Task: estimate the DFT-HSE06 result for a vacant O site in monoclinic HfO₂ in P2₁/c (on the O site with 4 Hf neighbours at a mean 2.20 Å, net spin 1 μB at charge +1 and 0 μB at charge 0, in a metastable form at charge +1) (remark: such barriers missed their lab check, and real ones can be far lower).
Answer: classical barrier for electron capture at charge state +1 (configuration-coordinate diagram) 0.29 eV and Marcus barrier height for electron trapping at the defect with charge +1 0.27 eV